Simulation summary

Compound; Space group; Method; net magnetization [T]; P(EF) [%]
cobalt distannide; C2/m; r²SCAN; 0.18; -11